First-principles data

Crystal	Space group	Case	Method	Remark	Theoretical band gap [eV]
Pb₄CdS₃Se₂	R3m	+0.75% biaxial strain in the (11-20) plane	GGA-PBEsol	-	0.3
La₃Au₃Bi₄	I4̄3d	at 0.5 GPa	HSE06 hybrid DFT	-	0.8
W₂S₃Se	R3m	-1.2% biaxial strain in the (0001) plane	r²SCAN+rVV10	-	1.0
Cs₃TaSe₄	I4̄2m	at 1.5 GPa	GLLB-SC	-	3.8
Ti₃FeO₆	Cmc2₁	-	LAK	doubtful	0.3
TiSnTaS₆	R3	-	rVV10	-	0.0
Ba3FeTa2O9	P-3m1	+3% biaxial strain in the (0001) plane	HSE06 hybrid DFT	-	2.3
Sc₄PAsBi₂	Imma	C2/m order with 62% unlike pairs	r2SCAN meta-GGA	-	0.0